Calculated properties

Task: estimate the DFT (PBEsol) result for Zr2Pd (space group I4/mcm).
Answer: net spin moment 0.00 μ_B/atom

Task: estimate the DFT (r2SCAN) result for LiTiNb2In2 (space group P4/mmm).
Answer: net spin moment 0.00 μ_B/atom